First-principles data

Task: estimate the scalar-relativistic r2SCAN result for an isolated neutral Br–Ag atom pair (lowest-energy state found, μ > 0 for Ag(δ+) polarity).
Answer: net electric dipole at a pair distance of 2.2 Å 4.55 D

Q: What does ωB97M-V without VV10//ωB97X-D3(BJ) give for gaseous SiHI (name: iodosilylene)?
A: The magnitude of the dipole moment is 1.05 D.

Q: What does scalar-relativistic r2SCAN give for an isolated neutral Zr–Hg atom pair (lowest-energy state found, μ > 0 for Hg(δ+) polarity)?
A: The net electric dipole at a pair distance of 1.4 Å is -2.35 D, the net electric dipole at a pair distance of 1.5 Å is -2.65 D, the net electric dipole at a pair distance of 1.6 Å is -2.67 D, the net electric dipole at a pair distance of 1.8 Å is -2.21 D, the net electric dipole at a pair distance of 2 Å is -1.62 D and the net electric dipole at a pair distance of 2.2 Å is -1.12 D.

Q: What does ωB97M-V without VV10//ωB97X-D3(BJ) give for gaseous MoCl5(NCO) (name: pentachloro(isocyanato)molybdenum)?
A: The magnitude of the dipole moment is 1.03 D.

Q: What does scalar-relativistic r2SCAN give for an isolated neutral N–O atom pair (lowest-energy state found, μ > 0 for O(δ+) polarity)?
A: The net electric dipole at a pair distance of 0.6 Å is -1.88 D, the net electric dipole at a pair distance of 0.7 Å is -1.93 D, the net electric dipole at a pair distance of 0.8 Å is 2.31 D, the net electric dipole at a pair distance of 0.9 Å is 1.02 D and the net electric dipole at a pair distance of 1 Å is 0.60 D.

Task: estimate the PBE0-D3(BJ) result for gaseous CrO2.
Answer: magnitude of the dipole moment 4.37 D, HOMO level -7.79 eV, calculated HOMO-LUMO energy gap 3.55 eV, ZPE 13.8 kJ mol⁻¹, standard absolute molar entropy, 298 K 269 J/(mol K) and harmonic frequency of the mode with the highest IR intensity 1054 cm⁻¹

Q: What does scalar-relativistic r2SCAN give for an isolated neutral He–Hg atom pair (lowest-energy state found, μ > 0 for Hg(δ+) polarity)?
A: The net electric dipole at a pair distance of 0.8 Å is -2.74 D, the net electric dipole at a pair distance of 0.9 Å is -3.52 D, the net electric dipole at a pair distance of 1 Å is -4.03 D, the net electric dipole at a pair distance of 1.1 Å is -4.15 D, the net electric dipole at a pair distance of 1.2 Å is -3.95 D and the net electric dipole at a pair distance of 1.3 Å is -3.61 D.

Task: estimate the scalar-relativistic r2SCAN result for an isolated neutral Sn–Lu atom pair (lowest-energy state found, μ > 0 for Lu(δ+) polarity).
Answer: net electric dipole at a pair distance of 0.9 Å 5.03 D, net electric dipole at a pair distance of 1 Å 4.93 D, net electric dipole at a pair distance of 1.1 Å 6.72 D, net electric dipole at a pair distance of 1.2 Å 6.69 D, net electric dipole at a pair distance of 1.3 Å 3.81 D and net electric dipole at a pair distance of 1.4 Å 3.67 D

Task: estimate the ωB97M-V without VV10//ωB97X-D3(BJ) result for gaseous ClNO2 (name: nitryl chloride).
Answer: magnitude of the dipole moment 0.82 D

Task: estimate the PBE0-D3(BJ) result for gaseous InMe2(NHtBu).
Answer: magnitude of the dipole moment 0.34 D, HOMO level -6.07 eV, calculated HOMO-LUMO energy gap 5.54 eV, ZPE 547.1 kJ mol⁻¹, standard absolute molar entropy, 298 K 479 J/(mol K) and harmonic frequency of the mode with the highest IR intensity 1264 cm⁻¹

Q: What does PBE0-D3(BJ) give for gaseous [MoCl4]2 (remark: a ground state's spin is unsure)?
A: The magnitude of the dipole moment is 0.02 D, the HOMO level is -7.55 eV, the calculated HOMO-LUMO energy gap is 3.42 eV, the ZPE is 30.3 kJ mol⁻¹, the standard absolute molar entropy, 298 K is 575 J/(mol K) and the harmonic frequency of the mode with the highest IR intensity is 446 cm⁻¹.

Task: estimate the ωB97M-V without VV10//ωB97X-D3(BJ) result for gaseous CoMe(CO)3 (name: tricarbonyl(methyl)cobalt) (remark: a ground state's spin is unsure).
Answer: magnitude of the dipole moment 0.53 D

Q: What does scalar-relativistic r2SCAN give for an isolated neutral H–S atom pair (lowest-energy state found, μ > 0 for S(δ+) polarity)?
A: The net electric dipole at a pair distance of 0.25 Å is -0.47 D, the net electric dipole at a pair distance of 0.3 Å is -0.42 D, the net electric dipole at a pair distance of 0.35 Å is -0.43 D, the net electric dipole at a pair distance of 0.4 Å is -0.48 D, the net electric dipole at a pair distance of 0.45 Å is -0.55 D and the net electric dipole at a pair distance of 0.5 Å is -0.61 D.

Task: estimate the PBE0-D3(BJ) result for gaseous [GaMe2(OEt)]2.
Answer: magnitude of the dipole moment 0.08 D, HOMO level -6.96 eV, calculated HOMO-LUMO energy gap 6.63 eV, ZPE 750.7 kJ mol⁻¹, standard absolute molar entropy, 298 K 627 J/(mol K) and harmonic frequency of the mode with the highest IR intensity 1103 cm⁻¹

Task: estimate the ωB97M-V without VV10//ωB97X-D3(BJ) result for gaseous SiF(NHMe) (name: fluoro(methylamido)silicon).
Answer: magnitude of the dipole moment 2.48 D

Q: What does scalar-relativistic r2SCAN give for an isolated neutral Y–Re atom pair (lowest-energy state found, μ > 0 for Re(δ+) polarity)?
A: The net electric dipole at a pair distance of 0.8 Å is 0.30 D, the net electric dipole at a pair distance of 0.9 Å is -0.23 D, the net electric dipole at a pair distance of 1 Å is -0.12 D, the net electric dipole at a pair distance of 1.1 Å is 0.01 D, the net electric dipole at a pair distance of 1.2 Å is -0.06 D and the net electric dipole at a pair distance of 1.3 Å is -0.34 D.

Task: estimate the ωB97M-V without VV10//ωB97X-D3(BJ) result for gaseous RuOF2 (name: difluorooxoruthenium).
Answer: magnitude of the dipole moment 2.05 D

Q: What does PBE0-D3(BJ) give for gaseous Sn(SiMe3)Cl3?
A: The magnitude of the dipole moment is 6.23 D, the HOMO level is -7.99 eV, the calculated HOMO-LUMO energy gap is 6.37 eV, the ZPE is 302.2 kJ mol⁻¹, the standard absolute molar entropy, 298 K is 513 J/(mol K) and the harmonic frequency of the mode with the highest IR intensity is 859 cm⁻¹.

Q: What does rev-vdW-DF2 give for gaseous Cu(C8H14NO)2 (C8H14NO has SMILES CC([O-])=CC(C)=NC(C)C) (from the crystal with space group C2/c, 2 formula units per primitive cell)?
A: The net dipole moment is 1.77 D, the lowest harmonic frequency ω_min is 30 cm⁻¹, the ⟨Cu–O⟩ is 1.944 Å and the ⟨Cu–N⟩ is 1.963 Å.

Q: What does ωB97M-V without VV10//ωB97X-D3(BJ) give for gaseous TiF (name: titanium monofluoride)?
A: The magnitude of the dipole moment is 2.94 D.

Task: estimate the ωB97M-V without VV10//ωB97X-D3(BJ) result for gaseous Cu(NH2)2 (name: diamidocopper).
Answer: magnitude of the dipole moment 0.00 D

Task: estimate the scalar-relativistic r2SCAN result for an isolated neutral In–I atom pair (lowest-energy state found, μ > 0 for I(δ+) polarity).
Answer: net electric dipole at a pair distance of 0.35 Å 0.04 D, net electric dipole at a pair distance of 0.4 Å 0.25 D, net electric dipole at a pair distance of 0.45 Å 1.30 D, net electric dipole at a pair distance of 0.5 Å 2.08 D, net electric dipole at a pair distance of 0.6 Å -0.24 D and net electric dipole at a pair distance of 0.7 Å 0.94 D

Q: What does PBE0-D3(BJ) give for gaseous Se(NH2)2?
A: The magnitude of the dipole moment is 2.66 D, the HOMO level is -6.43 eV, the calculated HOMO-LUMO energy gap is 5.91 eV, the ZPE is 139.1 kJ mol⁻¹, the standard absolute molar entropy, 298 K is 284 J/(mol K) and the harmonic frequency of the mode with the highest IR intensity is 524 cm⁻¹.

Task: estimate the scalar-relativistic r2SCAN result for an isolated neutral Co–Mo atom pair (lowest-energy state found, μ > 0 for Mo(δ+) polarity).
Answer: net electric dipole at a pair distance of 2 Å 1.03 D